Q: What does DFT-PBEsol give for BaMg$_2$AgIn in Fmm2?
A: The mean density of states in a window of roughly ±0.4 eV centred on E$_F$ is 0.719 states/eV per atom.

Task: estimate the TASK result for a neutral Nb-on-Te antisite (site 2 of 3) in HfNbSeTe3 in Pm (24-atom cell).
Answer: mean density of states in a window of roughly ±0.4 eV centred on E$_F$ 0.370 states/eV per atom

Q: What does DFT-r2SCAN give for a S$_{O}$ center in Ba$_2$UCoO$_6$ in Fm-3m (1/24 substitution) (remark: doubtful)?
A: The mean density of states in a window of roughly ±0.4 eV centred on E$_F$ is 0.158 states/eV per atom and the spin polarization near the Fermi level is -19.58 %.

Task: estimate the BEEF-vdW result for SrPd$_2$Sb in Pmmn.
Answer: mean density of states in a window of roughly ±0.4 eV centred on E$_F$ 0.445 states/eV per atom

Task: estimate the SG4 result for NbS in P-3m1.
Answer: mean density of states in a window of roughly ±0.4 eV centred on E$_F$ 0.602 states/eV per atom

Task: estimate the DFT-r2SCAN result for Sc$_2$ZrCo$_3$ in P-3m1.
Answer: mean density of states in a window of roughly ±0.4 eV centred on E$_F$ 0.403 states/eV per atom, spin polarization near the Fermi level 34.00 % and maximum spin magnetic moment on a single atom 1.191 μ_B

Q: What does DFT-r2SCAN give for a neutral V$_{Ga}$ center in URuGa in P31m (27-atom simulation cell)?
A: The mean density of states in a window of roughly ±0.4 eV centred on E$_F$ is 1.120 states/eV per atom, the spin polarization near the Fermi level is 38.73 % and the maximum spin magnetic moment on a single atom is 2.043 μ_B.

Task: estimate the DFT-PBEsol result for ScB2C in Pmma.
Answer: mean density of states in a window of roughly ±0.4 eV centred on E$_F$ 0.258 states/eV per atom

Task: estimate the v2-sregTM result for Sc$_4$AuZnGa$_2$ in R-3m.
Answer: mean density of states in a window of roughly ±0.4 eV centred on E$_F$ 0.692 states/eV per atom

Q: What does DFT-r2SCAN give for Ca8Mg5Zn in Cmmm?
A: The mean density of states in a window of roughly ±0.4 eV centred on E$_F$ is 0.733 states/eV per atom and the ΔH$_{mix}$ relative to Ca$_4$Mg$_3$ (I4/mmm) and Ca$_4$Zn$_3$ (I4/mmm) is 2.178 meV per atom.

Task: estimate the DFT-HSE06 result for a Sn$_{Ga}$ center (next to 2 Al and 3 Ga) in LaGa$_6$Al in P4/mmm (1/24 substitution).
Answer: mean density of states in a window of roughly ±0.4 eV centred on E$_F$ 0.285 states/eV per atom

Q: What does DFT-PBEsol give for a Ga$_{Al}$ center in AuAl in Cmcm (1/12 substitution)?
A: The mean density of states in a window of roughly ±0.4 eV centred on E$_F$ is 0.254 states/eV per atom.

Q: What does DFT (LDA) give for a Ga$_{Zn}$ center in ordered Hf$_{0.5}$Zr$_{0.5}$Zn$_2$ in F-43m (1/16 substitution)?
A: The mean density of states in a window of roughly ±0.4 eV centred on E$_F$ is 0.931 states/eV per atom.

Q: What does DFT (LDA) give for a neutral La$_{i}$ center in La$_2$AgBi in P4/mmm (32-atom simulation cell)?
A: The mean density of states in a window of roughly ±0.4 eV centred on E$_F$ is 0.863 states/eV per atom.

Q: What does HSE06+D3(BJ) give for an Y$_{Zr}$ center in 1T-ZrTe$_2$ (1/9 substitution)?
A: The mean density of states in a window of roughly ±0.4 eV centred on E$_F$ is 0.158 states/eV per atom.

Q: What does DFT-HSE06 give for BaCuAlSi$_2$ in I-4m2?
A: The mean density of states in a window of roughly ±0.4 eV centred on E$_F$ is 0.174 states/eV per atom.

Q: What does DFT-r2SCAN give for a neutral Ni$_{Al}$ center in LaNi$_2$Al$_3$ in P6/mmm (36-atom simulation cell)?
A: The mean density of states in a window of roughly ±0.4 eV centred on E$_F$ is 0.659 states/eV per atom.

Q: What does DFT-PBEsol give for Nb$_5$Ru$_3$ in P4/mmm?
A: The mean density of states in a window of roughly ±0.4 eV centred on E$_F$ is 1.104 states/eV per atom.

Q: What does SOGGA give for a neutral V$_{Sn}$ center (12-fold site) in LaRhSn$_5$ in P4/mmm (28-atom simulation cell)?
A: The mean density of states in a window of roughly ±0.4 eV centred on E$_F$ is 0.491 states/eV per atom.

Q: What does DFT-PBEsol give for a neutral V$_{Te}$ center (site 2 of 2) in Pt$_3$SeTe$_5$ in P31m (27-atom simulation cell)?
A: The mean density of states in a window of roughly ±0.4 eV centred on E$_F$ is 0.424 states/eV per atom.

Task: estimate the DFT-PBEsol result for an Al$_{Ni}$ center (site 5 of 5) in Co$_3$Ni$_5$Cu$_2$ in P3m1 (6.67% Al-doped).
Answer: mean density of states in a window of roughly ±0.4 eV centred on E$_F$ 1.065 states/eV per atom, spin polarization near the Fermi level -60.76 %, total magnetization of the cell 22.4 μ_B and maximum spin magnetic moment on a single atom 1.717 μ_B

Task: estimate the DFT-HSE06 result for a neutral Vac$_{Ti}$ center (site 3 of 5) in ordered Hf$_{0.5}$Ti$_{2.5}$VN$_2$ in Pm (36-atom simulation cell).
Answer: mean density of states in a window of roughly ±0.4 eV centred on E$_F$ 0.392 states/eV per atom

Q: What does vdW-DF3-opt2 give for Mn substituting for Mo (site 2 of 4) in MoRu2 in P3m1 (8.33% Mn)?
A: The mean density of states in a window of roughly ±0.4 eV centred on E$_F$ is 0.922 states/eV per atom.

Q: What does DFT-HSE06 give for Sr$_4$Zn$_2$AlSi$_5$ in P-6m2?
A: The mean density of states in a window of roughly ±0.4 eV centred on E$_F$ is 0.311 states/eV per atom.

Task: estimate the DFT-HSE06 result for a Ga$_{Sn}$ center in La$_4$SnSb$_2$ in I-42d (1/4 substitution).
Answer: mean density of states in a window of roughly ±0.4 eV centred on E$_F$ 0.747 states/eV per atom

Q: What does DFT-PBEsol give for a Ga$_{Si}$ center (6-fold site) in Zr$_{10}$Si$_7$ in P-31m (1/21 substitution)?
A: The mean density of states in a window of roughly ±0.4 eV centred on E$_F$ is 0.635 states/eV per atom.

Task: estimate the MS1 result for a neutral V$_{Te}$ center (site 3 of 3) in NbW$_3$S$_5$Te$_3$ in P3m1 (36-atom simulation cell).
Answer: mean density of states in a window of roughly ±0.4 eV centred on E$_F$ 0.177 states/eV per atom

Task: estimate the DFT-PBEsol result for a Cd$_{Cu}$ center in PdCuSn$_4$ in Fmmm (1/4 substitution).
Answer: mean density of states in a window of roughly ±0.4 eV centred on E$_F$ 0.415 states/eV per atom

Q: What does DFT-PBEsol give for a La$_{Sr}$ center in Sr$_2$FeAuO$_6$ in R-3 (1/6 substitution) (remark: not the ground state; doubtful: the cell isn't fully relaxed)?
A: The mean density of states in a window of roughly ±0.4 eV centred on E$_F$ is 0.275 states/eV per atom, the spin polarization near the Fermi level is -17.21 %, the total magnetization of the cell is 10.54 μ_B and the maximum spin magnetic moment on a single atom is 2.637 μ_B.

Task: estimate the r2SCAN+D3(BJ)-ATM result for a neutral Mg-on-Ca antisite in Ca4Mg in I4/m (25-atom cell).
Answer: mean density of states in a window of roughly ±0.4 eV centred on E$_F$ 1.002 states/eV per atom

Task: estimate the DFT-PBEsol result for Zr2GaSeS3 in C2/m.
Answer: mean density of states in a window of roughly ±0.4 eV centred on E$_F$ 0.328 states/eV per atom and ΔH$_{mix}$ relative to Zr$_2$GaSe$_4$ (P2/m) and Zr$_2$GaS$_4$ (P2/m) 2.520 meV per atom

Task: estimate the rSCAN result for ZrHg in P4/mmm.
Answer: mean density of states in a window of roughly ±0.4 eV centred on E$_F$ 0.926 states/eV per atom